{"compound": "TaGa2Al", "space_group": "I-4m2, tetragonal", "method": "DFT-PBEsol", "formation energy [eV/atom]": -0.28}